We ran HSE06 on neutral V<sub>Se</sub> (site 4 of 4) in Zn<sub>3</sub>SSe<sub>2</sub> (space group Cm) (36-atom cell, from the pure elements) and found that its energy of formation is 3.74 eV.
We ran PBEsol on WTi2C2Si (space group P63/mmc) and found that its DOS near E<sub>F</sub> (about ±0.4 eV) is 0.461 states/eV per atom.
When Ga substituting for Ge in Sc4Ir7Ge6 (space group Im-3m) (1 in 12) is calculated with PET-OMAD-S (machine-learned potential), the energy of substitution is 0.38 eV.
We ran WC on ZnNi<sub>6</sub>Ta (space group P4/mmm) and found that its DOS near E<sub>F</sub> (about ±0.4 eV) is 0.839 states/eV per atom.
When Nb<sub>Hf</sub> in HfY<sub>2</sub>O<sub>5</sub> (space group C2/c) (1 in 4) is calculated with MACE-MPA-0+D3(BJ) (machine-learned potential), the energy of substitution is 3.18 eV.
When a (11-20)-oriented Al<sub>4</sub>CoRh<sub>2</sub>Ir surface (space group R-3m) (10.4 Å film) is calculated with r2SCAN, the vacuum work function is 5.03 eV.
When neutral Sr<sub>Ba</sub> in Ba<sub>2</sub>SrNBi (space group P4/mmm) (30-atom cell, from the pure elements) is calculated with PBEsol, the energy of formation is -0.14 eV.
We ran PBEsol on Bi substituting for Si in Ta2Si (space group I4/mcm) (1 in 8) and found that its energy of substitution is 4.91 eV.
When epsilon-HFeO<sub>2</sub> is calculated with HSE06, the magnetic moment is 1.25 μB per atom.
We ran r2SCAN-L on Pb<sub>Si</sub> in Nb<sub>3</sub>Si<sub>2</sub> (space group P4/mbm) (1 in 12) (remark: doubtful: it includes the strain energy of another functional's geometry) and found that its energy of substitution is 3.50 eV.
When neutral V<sub>Ir</sub> (site 2 of 2) in ZnIr<sub>2</sub>Mg<sub>3</sub>Si<sub>2</sub> (space group P3m1) (32-atom cell, from the pure elements) is calculated with HSE06 (remark: doubtful: it includes the strain energy of another functional's geometry), the energy of formation is 3.98 eV.
When Mg<sub>Be</sub> (site 2 of 2) in SnBe<sub>2</sub>SiAs<sub>4</sub> (space group I-4) (1 in 10) is calculated with SevenNet-l3i5 (machine-learned potential), the energy of substitution is -0.22 eV.
When Fe<sub>Pb</sub> in tetragonal perovskite TiPbO<sub>3</sub> (1 in 8) is calculated with DD-r2SCANH (remark: doubtful: the run may have ended in a false, metastable or unconverged electronic or spin state), the calculated widest band gap in the vicinity of the Fermi level is 2.931 eV, the calculated E<sub>LUMO</sub> − E<sub>HOMO</sub> is 2.931 eV, the net μ<sub>spin</sub> per cell is 2 Bohr magnetons and the maximum atom-resolved spin moment is 1.971 Bohr magnetons.
We ran r2SCANh on Ba<sub>4</sub>SiBr<sub>4</sub> (space group P-1) and found that its calculated bandgap energy is 1.07 eV.
When Cr<sub>Ti</sub> in Au<sub>4</sub>Ti (space group C2/m) (1 in 6) is calculated with HSE06, the DOS near E<sub>F</sub> (about ±0.4 eV) is 0.282 states/eV per atom, the spin polarisation near the Fermi level is 10.34 %, the net μ<sub>spin</sub> per cell is 3.97 Bohr magnetons and the maximum atom-resolved spin moment is 4.134 Bohr magnetons.
When neutral Cd<sub>i</sub> in Zn<sub>4</sub>Cd<sub>2</sub>S<sub>5</sub>Se (space group Cm) (36-atom cell, from the pure elements) is calculated with PET-OMat-S+D3(BJ) (machine-learned potential), the energy of formation is 3.00 eV.
When Li<sub>Cu</sub> (site 2 of 4) in Cu<sub>4</sub>Pd (space group P4<sub>2</sub>/m) (1 in 32) is calculated with PBEsol, the energy of substitution is -0.43 eV.
When Ca8ZnCd3Si4 (space group Pm-3m) is calculated with r2SCAN, the crystal density is 3.523 g cm⁻³, the average nearest-neighbor distance is 3.155 Å, the lattice constant a is 7.330 Å, the mean interatomic distance between zinc and its 8 nearest neighbouring atoms is 3.136 Å and the mean interatomic distance between cadmium and its 8 nearest neighbouring atoms is 3.187 Å.
When an atomically thin sheet of CuTeSeCl (space group P2<sub>1</sub>/c) (3 layers) is calculated with rVV10, the ionization potential (IP) is 5.44 eV.
When neutral V<sub>S</sub> in Sc<sub>4</sub>SeS<sub>2</sub> (space group R-3m) (28-atom cell, from the pure elements) is calculated with r2SCAN, the energy of formation is 4.80 eV.
When Ge<sub>2</sub>Te<sub>2</sub>S (space group Cmc2<sub>1</sub>) is calculated with BEEF-vdW (remark: doubtful: it includes the strain energy of another functional's geometry), the enthalpy of formation is -0.05 eV/atom.
When Sc<sub>4</sub>SbTe<sub>3</sub>S (space group Cm) is calculated with LDA (remark: doubtful: it includes the strain energy of another functional's geometry), the alloy formation enthalpy from the C2/m parent compounds Sc<sub>4</sub>SbTe<sub>4</sub> and Sc<sub>4</sub>SbS<sub>4</sub> is 15.26 meV/atom.
We ran HSE06 on a (110)-oriented Zn<sub>5</sub>Ir<sub>4</sub> surface (space group I4/mmm) (22.5 Å film) and found that its DOS near E<sub>F</sub> (about ±0.2 eV) is 0.485 states/eV per atom.
We ran SCAN+rVV10 on the (110) surface of ZrAg5 (space group C2/m) (11.0 Å film) and found that its DOS near E<sub>F</sub> (about ±0.2 eV) is 0.477 states/eV per atom.